Simulation summary

trigonal AgTlSnF$_{6}$ in P312 / GW (G0W0 from r²SCAN) / computed widest gap in the density of states around E$_{F}$ 6.194 eV / computed energy separation between the highest filled and lowest empty states 6.194 eV
monoclinic In$_{2}$Al$_{5}$As$_{7}$ in Cm, neutral As on the In site ($\mathrm{As_{In}}$) (site 2 of 2), 42-atom supercell, referenced to the pure elements / r2SCAN / formation enthalpy 2.03 eV